Calculated properties

crystal & space group & system & theory & result \\
\hline
zinc-blende CdSe & F-43m & -0.5% biaxial strain in the (001) plane & PET-OMAD-S (machine-learned potential) & strain-induced change in total energy 0.183 meV per atom; average of the two in-plane principal stresses (tension taken as positive) -0.207 GPa \\
BeZn2S2Se & P3m1, no. 156 & (0001)-plane biaxial strain: +3%, cell clamped out of plane & PET-OMat-S (machine-learned potential) & strain-induced change in total energy 16.49 meV per atom; average of the two in-plane principal stresses (tension taken as positive) 4.238 GPa \\
TiSiC2 & R3m, no. 160 & uniaxial ε_[1-100] = +2%, ε⊥ = 0 & PBEsol & strain-induced change in total energy 4.742 meV per atom; uniaxial normal stress (compression negative) 6.732 GPa \\
antifluorite K2Te & - & (001)-plane biaxial strain: +2%, cell clamped out of plane & PBEsol & strain-induced change in total energy 2.876 meV per atom; average of the two in-plane principal stresses (tension taken as positive) 0.626 GPa \\
SiC & P3m1, no. 156 & uniaxial ε_[1-100] = +2%, ε⊥ = 0 & PET-OMAD-S (machine-learned potential) & strain-induced change in total energy 6.054 meV per atom; uniaxial normal stress (compression negative) 8.763 GPa \\
GaBP2 & P3m1, no. 156 & +1% biaxial strain parallel to (0001) & PBEsol+D3 & strain-induced change in total energy 2.372 meV per atom; average of the two in-plane principal stresses (tension taken as positive) 2.440 GPa \\
alpha-GeTe & - & +1.5% biaxial strain parallel to (0001) & r2SCAN & strain-induced change in total energy 3.427 meV per atom; average of the two in-plane principal stresses (tension taken as positive) 1.367 GPa \\
TiSi2C3 & I-4m2, no. 119 & -0.5% biaxial strain parallel to (001) & PET-OMAD-S (machine-learned potential) & strain-induced change in total energy 0.575 meV per atom; average of the two in-plane principal stresses (tension taken as positive) -1.653 GPa \\
ordered Si0.5Ge0.5 & P-3m1, no. 164 & +3% biaxial strain parallel to (0001) & r2SCAN & strain-induced change in total energy 24.00 meV per atom; average of the two in-plane principal stresses (tension taken as positive) 5.708 GPa \\
magnesium zinc oxide (MgZn2O3) & P3m1, no. 156 & +0.5% axial strain in the [0001] direction & SevenNet-0 (machine-learned potential) & strain-induced change in total energy 0.163 meV per atom; uniaxial normal stress (compression negative) 0.845 GPa \\
B1 NaBr & - & +1% axial strain in the [001] direction & MACE-MPA-0 (machine-learned potential) & strain-induced change in total energy 0.278 meV per atom; uniaxial normal stress (compression negative) 0.317 GPa \\
ordered Cd0.5Zn0.5S & P-4m2, no. 115 & (001)-plane biaxial strain: +2.4%, cell clamped out of plane & Stillinger-Weber (force field) & strain-induced change in total energy 13.29 meV per atom; average of the two in-plane principal stresses (tension taken as positive) 3.802 GPa \\